DFT results

1. tetragonal BaSr₂Ge₄Se in I4/mcm: HSE calculated bandgap 0.88 eV
2. tetragonal cesium copper gallium arsenide (Cs₂CuGaAs₂) in P4₂/m, elements: metals: r²SCAN+rVV10 (remark: another defect is cheaper) formation energy of the most stable exchange antisite pair 1.51 eV
3. Ta3AuC2Sb in P21/m: GGA-PBEsol compression modulus 189 GPa
4. orthorhombic MgBe₂SeS₂ in Imm2: r²SCAN+rVV10 heat of formation -1.22 eV/atom
5. tetragonal Be₂GaPN₄ in I4̄2m: HSE06 with spin-orbit coupling where it matters, over all directions me* 0.36 mₑ
6. Bi2Cd3I12 in P-31m, Sn on Bi's site: the study of a defect (r²SCAN+rVV10, against HSE06's band edges, with one trapped carrier's self-interaction removed) ΔHf of the defect at EF = E_VBM + Eg/2 in its most favorable growth limit 0.50 eV
7. hexagonal Nb₁₂TlInSi₄C₆ in P6̄: r²SCAN compression modulus 191 GPa
8. tetragonal ordered CdTe₀.₅S₀.₅ in P4̄m2: HSE calculated bandgap 1.38 eV
9. hexagonal titanium vanadium zinc carbide (TiV₂ZnC₂) in P6₃/mmc, point defect Heᵢ: r²SCAN binding energy of an extra helium atom to the host lattice -1.78 eV, partial atomic volume of a single added He atom 6.4 Å3, change in total magnetic moment of the cell on adding one He atom 0.00 Bohr magnetons
10. LiZr2N3 in C2/c: DD-r²SCANH with spin-orbit coupling calculated bandgap 1.76 eV
11. orthorhombic Zr₃In intermetallic in Cmcm, (010)-oriented surface: the study of adsorption in HSE06+D4 (starting from r²SCAN's structures) E_ads(H) from HSE06+D4 -0.62 eV
12. monoclinic lead gadolinium oxide (PbGd₈O₁₃) in C2/m: HSE calculated min. direct gap 3.29 eV